Computed values

With HSE03, we obtain for Al2In2PAs2Sb in Pmm2 (remark: doubtful: it includes the strain energy of another functional's geometry) a ΔH$_{mix}$ relative to In$_{4}$PAs$_{2}$Sb (Pmm2) and Al$_{4}$PAs$_{2}$Sb (Pmm2) of 15.70 meV/atom.